Calculated properties

formula & system & functional & remark & result \\
\hline
H loss from adsorbed HCOOH to give HCOO* and H* on Ir(111) after preadsorption of 1.9 C5H5 per nm² & 1.61 nm² cell & rev-vdW-DF2 & not checked against measurements; the layer has a lower arrangement that the search missed & reaction energy relative to isolated adsorbed species, without coadsorbate interactions -0.75 eV \\
reaction SiH$_3$CH$_3$* → SiH$_2$CH$_3$* + H* on Si-terminated tetragonal MoSi$_2$(112) precovered with 1.8 C$_6$H$_6$ per nm² & 1.65 nm² cell & RPBE//rev-vdW-DF2 & not checked against measurements; an adsorbed state may be short-lived & reaction energy relative to isolated adsorbed species, without coadsorbate interactions -0.50 eV \\
SiH$_3$Cl* → SiH$_2$Cl* + H* on Cl-precovered Ni/Si-terminated NiSi(111) (6.9 Cl/nm²) & 1.16 nm² cell & rev-vdW-DF2 & not checked against measurements; the layer rearranges into a higher form than its reference, and a lower one may exist & reaction energy relative to isolated adsorbed species, without coadsorbate interactions -0.05 eV \\
reaction AlH(hfac)* → Al(hfac)* + H* on Cu(111) & hfac: hexafluoroacetylacetonate & optB88-vdW//rev-vdW-DF2 & this method puts whole depositions too far uphill & reaction energy relative to isolated adsorbed species, without coadsorbate interactions 0.01 eV \\
reaction Si2H6* → 2 SiH3* on Si-terminated IrSi(011) (axes b < a < c) precovered with 4.4 PF3 per nm² & 1.57 nm² cell & rev-vdW-DF2 & not checked against measurements; an adsorbed state may be short-lived & reaction energy relative to isolated adsorbed species, without coadsorbate interactions -0.85 eV \\
CH$_2$CHCCH* → CHCHCCH* + H* on the Al-terminated NiAl(100) surface & - & optB88-vdW//rev-vdW-DF2 & not checked against measurements & reaction energy relative to isolated adsorbed species, without coadsorbate interactions -0.01 eV \\
bond scission of adsorbed HCOOH that gives HCOO* and H* on platinum (111) & - & r2SCAN+rVV10//rev-vdW-DF2 & not checked against measurements & reaction energy relative to isolated adsorbed species, without coadsorbate interactions -0.30 eV \\
reaction Sc(Me-amd)2* → Sc(Me-amd)* + Me-amd* on Sc/Si-terminated ScSi(010) (axes c < a < b) & Me-amd: N,N'-dimethylacetamidinate & r2SCAN+rVV10//rev-vdW-DF2 & this method puts whole depositions too far uphill & reaction energy relative to isolated adsorbed species, without coadsorbate interactions 1.16 eV \\
hydroxylated hexagonal La$_2$O$_3$(0001) at a coverage of 10.0 OH per nm² & reaction O-H* + O-Ta(NMe2)4* → (O)2Ta(NMe2)3* + HNMe2 (later ligand exchange; following O-H* + Ta(NMe2)5 → O-Ta(NMe2)4* + HNMe2; the grafted Ta is bonded to one O of the surface), 1.20 nm² cell & r2SCAN+rVV10 & not checked against measurements & reaction energy to the separated products 1.12 eV; overall reaction energy to separated products, best site found -0.46 eV; reaction energy to the adsorbed products, before desorption 0.14 eV; desorption energy of the gas-phase product 0.99 eV \\
hydroxylated β-Ga2O3(010), with 5.8 terminal OH and 5.8 bridging OH per nm² & reaction O-GaEt2* + OH → O-GaEt(OH)* + Et (ligand's substitution by a radical; following O-H* + GaEt3 → O-GaEt2* + C2H6; the grafted Ga is bonded to one O and one OH of the surface), 1.37 nm² cell & rev-vdW-DF2//r2SCAN+rVV10 & not checked against measurements & energy of reaction between isolated reactants and isolated products -1.99 eV; reaction energy for the lowest-energy site found, between separated reactants and separated products -2.47 eV; ΔE$_{rxn}$ from the separated reactants to the adsorbed products, prior to desorption -2.33 eV; desorption energy of the gas-phase product 0.34 eV \\
reaction AlHBr* → AlH* + Br* on Al-terminated D023-ZrAl$_3$(110) & - & rev-vdW-DF2 & this method puts whole depositions too far uphill & reaction energy relative to isolated adsorbed species, without coadsorbate interactions -0.07 eV \\
the reaction cyclo[CH(SiH)CHCHCHCH]* → cyclo[CH(Si)CHCHCHCH]* + H* on Si-terminated HfSi(210) (axes b < c < a) & - & r2SCAN+rVV10//rev-vdW-DF2 & not checked against measurements & reaction energy relative to isolated adsorbed species, without coadsorbate interactions 0.40 eV \\
reaction TiCp2* + H* → Ti(Cp)* + CpH* on Si-terminated TiSi(210) (axes b < c < a) & - & rev-vdW-DF2 & this method puts whole depositions too far uphill; the surface itself rearranges & reaction energy relative to isolated adsorbed species, without coadsorbate interactions 0.48 eV \\
SiCl$_2$I$_2$(ads) → SiCl$_2$I(ads) + I(ads) on CoSi$_2$(110) with mixed Co/Si termination & - & r2SCAN+rVV10//rev-vdW-DF2 & not checked against measurements & reaction energy relative to isolated adsorbed species, without coadsorbate interactions -1.74 eV \\
splitting of surface-bound SiH$_3$CH$_3$ into adsorbed SiH$_2$CH$_3$ and one hydrogen adatom on the silicon-terminated (112) face of tetragonal WSi$_2$ precovered with 12.9 oxygen atoms per square nanometer & 1.24 nm² cell & r2SCAN+rVV10//rev-vdW-DF2 & not checked against measurements; the surface itself rearranges; may include a further rebuilding of the surface & reaction energy relative to isolated adsorbed species, without coadsorbate interactions -0.24 eV \\
decomposition of adsorbed Al(CH$_3$CH(CH$_2$)CH$_3$)Cl to surface-bound Al(CH$_3$CH(CH$_2$)CH$_3$) and an adsorbed chlorine atom on the Al/Ru-terminated (110) surface of RuAl & - & r2SCAN+rVV10//rev-vdW-DF2 & this method puts whole depositions too far uphill; the slab's lower magnetic state isn't used & reaction energy relative to isolated adsorbed species, without coadsorbate interactions 0.05 eV \\